Computed values

When BaMg₂PtZn (space group I4mm, no. 107) is calculated with r²SCAN, the 5d-projected local density of states at the Fermi level per eV per barium atom is 0.85, the 5d-projected local density of states at the Fermi level per eV per platinum atom is 0.14 and the 3d-projected local density of states at the Fermi level per eV per zinc atom is 0.007.
When P₂PdZr₆ (space group P6̄2m, no. 189) is calculated with r²SCAN, the 4d-projected local density of states at the Fermi level per eV per zirconium atom is 0.88, the 4d-projected local density of states at the Fermi level per eV per palladium atom is 0.19 and the 3p-projected local density of states at the Fermi level per eV per phosphorus atom is 0.10.
We ran r²SCAN on Cu₂Pt₃Ti₂ (space group C2/m, no. 12) and found that its 3d-projected local density of states at the Fermi level per eV per titanium atom is 0.87, its 5d-projected local density of states at the Fermi level per eV per platinum atom is 0.27 and its 3d-projected local density of states at the Fermi level per eV per copper atom is 0.089.
We ran r2SCAN+rVV10 on La6Bi5Te (space group C2/m) and found that its 5d-projected local density of states at the Fermi level per eV per lanthanum atom is 0.36, its 4f-projected local density of states at the Fermi level per eV per lanthanum atom is 0.050, its 6s-projected local density of states at the Fermi level per eV per bismuth atom is 0.001, its 6p-projected local density of states at the Fermi level per eV per bismuth atom is 0.061, its 5s-projected local density of states at the Fermi level per eV per tellurium atom is 0.001 and its 5p-projected local density of states at the Fermi level per eV per tellurium atom is 0.034.
We ran r2SCAN+rVV10 on BaSSe₂Ti (space group P4/mmm, no. 123) and found that its 5d-projected local density of states at the Fermi level per eV per barium atom is 0.026, its 3d-projected local density of states at the Fermi level per eV per titanium atom is 0.39, its 4p-projected local density of states at the Fermi level per eV per selenium atom is 0.21 and its 3p-projected local density of states at the Fermi level per eV per sulfur atom is 0.21.
We ran r²SCAN on BaCaPd (space group P2₁/m, no. 11) and found that its 5d-projected local density of states at the Fermi level per eV per barium atom is 0.59, its 3d-projected local density of states at the Fermi level per eV per calcium atom is 0.26 and its 4d-projected local density of states at the Fermi level per eV per palladium atom is 0.057.
When Rh2Pt (space group P-3m1) is calculated with r²SCAN, the 4d-projected local density of states at the Fermi level per eV per rhodium atom is 1.61 and the 5d-projected local density of states at the Fermi level per eV per platinum atom is 1.13.
When AlCu₃Ti₂ (space group P6₃/mmc, no. 194) is calculated with r²SCAN, the 3d-projected local density of states at the Fermi level per eV per titanium atom is 0.99, the 3d-projected local density of states at the Fermi level per eV per copper atom is 0.12 and the 3p-projected local density of states at the Fermi level per eV per aluminum atom is 0.35.